Computed values

W substituting for Al at the Σ3 (112)[1-10] symmetric tilt grain boundary in CsCl-type NiAl, boundary loaded with 4.98 solute atoms per nm²
functional: r2SCAN meta-GGA
remark: the solute changed the boundary's structure
closest W-Ni approach: 2.46 angstrom
closest W-Al approach: 2.60 angstrom
net atomic charge of the W solute from Bader analysis: -0.01 e
segregation-induced normal expansion of the grain boundary, relative to the undecorated boundary: 0.11 angstrom